Calculations on Ag₅Mg₄Pd in C2/m with r2SCAN yield a Pd 4d partial density of states at the Fermi level per eV per Pd atom of 0.15 and an Ag 4d partial density of states at the Fermi level per eV per Ag atom of 0.032.
Calculations on Mg3Pt4Ga in I4/mmm with r2SCAN yield a Pt 5d partial density of states at the Fermi level per eV per Pt atom of 0.11, a Ga 4s partial density of states at the Fermi level per eV per Ga atom of 0.063 and a Ga 4p partial density of states at the Fermi level per eV per Ga atom of 0.30.
Calculations on As₂HgSn in I4̄2d with r²SCAN+rVV10 yield a Hg 5d partial density of states at the Fermi level per eV per Hg atom of 0.001, a Sn 5s partial density of states at the Fermi level per eV per Sn atom of 0.00, a Sn 5p partial density of states at the Fermi level per eV per Sn atom of 0.00, an As 4s partial density of states at the Fermi level per eV per As atom of 0.00 and an As 4p partial density of states at the Fermi level per eV per As atom of 0.009.
With r2SCAN, we obtain for Ag₂LaPt₂ in I4/mmm a La 5d partial density of states at the Fermi level per eV per La atom of 0.42, a La 4f partial density of states at the Fermi level per eV per La atom of 0.040, a Pt 5d partial density of states at the Fermi level per eV per Pt atom of 0.34 and an Ag 4d partial density of states at the Fermi level per eV per Ag atom of 0.072.